At the PET-OMAD-S (machine-learned potential) level, Ti2VCN2 [Imm2] shows a volume of 9.2 Å³/atom.